DFT results

Calculations on the (110) BrCl4Na5 surface (space group C2/m, no. 12) (3.8 Å thick film) with r2SCAN+D4 yield a γ_surf of 0.43 J/m^2.
Calculations on the (110) MoPdTa2 surface (space group P4/mmm, no. 123) (4.6 Å thick film) with HSEsol (remark: doubtful: it includes the strain energy of another functional's geometry) yield a γ_surf of 2.47 J/m^2.
With vdW-DF3-opt1, we obtain for the (010) SSb2W surface (space group C2/m, no. 12) (7.9 Å thick film) (remark: doubtful: it includes the strain energy of another functional's geometry) a γ_surf of 1.08 J/m^2.
Calculations on the (010) CaP2SrZn surface (space group Cmc2_1, no. 36) (8.0 Å thick film) with rev-vdW-DF2 (remark: doubtful: it includes the strain energy of another functional's geometry) yield a γ_surf of 0.96 J/m^2.
Calculations on the (100) AlAu2Ba6 surface (space group Fmmm, no. 69) (11.4 Å thick film) with HSE (remark: doubtful: it includes the strain energy of another functional's geometry) yield a γ_surf of 0.36 J/m^2.
Calculations on the (11-20) surface of Ti4InSbN2 (space group P-6m2) (6.3 Å film) with MACE-MPA-0 (machine-learned potential) yield a γ_surf of 1.51 J/m^2.
Calculations on the (010) surface of CsRb4F5 (space group C2/m) (4.0 Å film) with r²SCAN yield a γ_surf of 0.31 J/m^2.
With HSE, we obtain for the (010) CuInY4 surface (space group P2_1/m, no. 11) (3.5 Å thick film) (remark: doubtful: it includes the strain energy of another functional's geometry) a γ_surf of 1.15 J/m^2.
With GAM, we obtain for the (100) surface of TiIrAu (space group C2/m) (8.7 Å film) (remark: doubtful: it includes the strain energy of another functional's geometry) a γ_surf of 1.66 J/m^2.
With r²SCAN, we obtain for the (010) BiGaSe3 surface (space group P2_1/m, no. 11) (11.7 Å thick film) (remark: doubtful: it includes the strain energy of another functional's geometry) a γ_surf of 0.23 J/m^2.
Calculations on the (100) AlLa2Si surface (space group P2_1/m, no. 11) (5.8 Å thick film) with HSE (remark: doubtful: it includes the strain energy of another functional's geometry) yield a γ_surf of 1.10 J/m^2.
With r2SCAN+SOC, we obtain for the (001) O5Ru2 surface (space group C2/m, no. 12) (9.7 Å thick film) a γ_surf of 0.75 J/m^2.
Calculations on the (100) Ni3V2 surface (space group Cmcm, no. 63) (19.0 Å thick film) with MEAM (force field) yield a γ_surf of 2.37 J/m^2.
Calculations on the (110) Cu2LaSbSn surface (space group P4/nmm, no. 129) (6.6 Å thick film) with HSE (remark: doubtful: it includes the strain energy of another functional's geometry) yield a γ_surf of 0.91 J/m^2.
Calculations on the (100) H4K2Pt surface (space group P4_2/mnm, no. 136) (13.9 Å thick film) with TM (remark: doubtful: it includes the strain energy of another functional's geometry) yield a γ_surf of 0.27 J/m^2.
Calculations on the (110) NiY2Zn surface (space group Fm-3m, no. 225) (4.8 Å thick film) with HSE (remark: doubtful: it includes the strain energy of another functional's geometry) yield a γ_surf of 1.00 J/m^2.